Calculated properties

Task: estimate the HSE result for ordered Ge0.375Si0.625 [R3m].
Answer: calculated minimum direct band gap 1.513 eV

Task: estimate the HSEsol result for Rb2Cu2HfS4 [C222] (+1.5% uniaxial strain parallel to [001]).
Answer: calculated minimum direct band gap 3.539 eV, strain energy Es 1.154 meV atom⁻¹ and applied uniaxial stress (σ > 0 for tension) 1.037 GPa